crystal	space group	system	theory	IP [eV]
(111)-oriented ZnSO4 surface	#63	outermost layer half a layer of Zn, subsurface O, from the bulk band edges	DFT (r2SCAN)	8.25